formula, case, functional, remark, result
hydroxylated α-quartz SiO2(0001) (9.7 geminal silanols/nm²), "etch step (*O)Si(OH)3 + H3PO4(g) → *OH + Si(OH)3(OPO(OH)2)(g) (H3PO4 breaking the last Si-O back bond; once the site has reacted with 1 H2O), simulation cell of 1.44 nm²", HSE06-D3(BJ)//r2SCAN+rVV10, -, lowest unoccupied energy level of the slab relative to vacuum after the reaction step and removal of any gaseous product -1.65 eV
amorphous InGaZnO4 with 6.9 OH groups/nm², "C atom (bonded to 2 O and C) of intact adsorbed acetic acid, adsorption density 0.86 nm⁻²", r2SCAN on r2SCAN+rVV10 geometries, "one small patch, and a learned potential made the glass; the surface is metastable, as it has a lower form; less sure, as electrons probably drifted into a level that the hole pulls down", "Bader charge on core-ionised C, counting the hole's positive charge 0.46 e; Bader electron gain ΔN of the adsorbate in response to core ionization (overestimates the transferred charge) 0.37"